formula, space group, system, theory, remark, static permittivity, observed
hexagonal InGaO3, No. 194, -, GGA-PBEsol, -, 12.6, -
fluorite-type SiO2, No. 225, -, GGA-PBE, -, 43.4, "SiO2 (amorphous, silica glass): static permittivity = 3.8 (298 K)"
ZrSi2N4, No. 160, -, GGA-PBEsol, -, 30.0, -
TeSe5, P1, -1% uniaxial strain along [001], GGA-PBEsol, doubtful, 39.6, -